Compound	Symmetry	System	Method	Remark	Result
Ru2MnHf	No. 123	on the lattice of NbMnRu2	DFT-HSE06	-	density of electronic states g(E) within roughly 0.2 eV on either side of the Fermi level 0.370 states/eV per atom; DOS spin polarization near E_F 38.94 %; max. atomic spin moment m_s 4.068 μB
Mo3TaTi2	No. 10	-	MS-PBEl	-	density of electronic states g(E) within roughly 0.2 eV on either side of the Fermi level 1.129 states/eV per atom
AlOsMn	No. 129	-2% uniaxial strain along [100]	LDA (VWN)	-	density of electronic states g(E) within roughly 0.2 eV on either side of the Fermi level 0.871 states/eV per atom
Mo4Ru2Nb3	No. 164	-	SCAN	doubtful	density of electronic states g(E) within roughly 0.2 eV on either side of the Fermi level 0.880 states/eV per atom
OsSmGe3	No. 107	-	DFT-HSE06	-	density of electronic states g(E) within roughly 0.2 eV on either side of the Fermi level 0.369 states/eV per atom; DOS spin polarization near E_F 11.13 %; max. atomic spin moment m_s 5.493 μB
Hf3MgP4	No. 221	-	HISS	-	density of electronic states g(E) within roughly 0.2 eV on either side of the Fermi level 0.219 states/eV per atom
nickel carbide	No. 167	+1% uniaxial strain along [11-20]	DFT-r2SCAN	-	density of electronic states g(E) within roughly 0.2 eV on either side of the Fermi level 0.622 states/eV per atom; elastic strain energy 0.450 meV per atom; stress along the uniaxial loading direction (positive for tension) 1.559 GPa
LaIrGe	P63/mmc	-	DFT-r2SCAN	-	density of electronic states g(E) within roughly 0.2 eV on either side of the Fermi level 0.733 states/eV per atom; direction-averaged ω_p 4.158 eV; unscreened plasma energy in the basal plane 4.436 eV; free-carrier plasma energy in the c direction 3.537 eV; direction-averaged resistivity scaling figure of merit (ρ_0λ) 14.17 10⁻¹⁶ Ω m²; in-plane ρλ product 13.66 10⁻¹⁶ Ω m²